{"compound": "BaLaPd₂Sb₂", "space_group": "P3̄m1", "method": "HSE", "remark": "doubtful: it includes the strain energy of another functional's geometry", "ΔE_f [eV atom⁻¹]": -1.26}